DFT results

ThSr2P2 (P-3m1) by r2SCAN+rVV10 → theoretical density 4.72 g/cm3, energy relative to competing phases 42 meV atom⁻¹, cohesive energy per atom 4.77 eV/atom, N(EF) 0.29 per eV per atom
Ru3Sc2Ca2H2 (I4/mmm) by r2SCAN meta-GGA → cell volume per atom 15.3 Å3/atom